* diamond cubic Si [Fd-3m], boron–platinum complex (B_Si–Pt_Si), charge 0, spin 1/2, about C3v symmetry, nucleus: Pt with 1 B at 2.16 Å and 3 Si at 2.38 Å, part of the defect, 2.16 Å from the atom with the most spin: PBEsol on HSE06 geometries (remark: transition-metal guests' couplings missed their lab check) isotropic ¹⁹⁵Pt hyperfine coupling constant A_iso 971 MHz, b(¹⁹⁵Pt) (A∥ = a_iso + 2b) 183 MHz
* β-Si3N4, platinum atom occupying a silicon lattice site (Pt_Si), charge -3, spin 1/2, about C1 symmetry, nucleus: Pt with 4 N at 2.00 to 2.28 Å and 1 Si at 2.30 Å, part of the defect and with the most spin: hybrid DFT (HSE06) (remark: transition-metal guests' couplings missed their lab check; much of the isotropic part may be the PAW potential's error; the orbital term is left out, and may be large) isotropic ¹⁹⁵Pt hyperfine coupling constant A_iso 2138 MHz